triclinic In3GaNAs3 (P1) by r2SCAN meta-GGA → length of lattice vector a 4.048 Å, b 7.000 Å, length of lattice vector c 7.016 Å, calculated density 5.782 g/cm^3, average nearest-neighbor distance ⟨dNN⟩ 2.328 Å, average distance from N to its 4 nearest neighbors 2.219 Å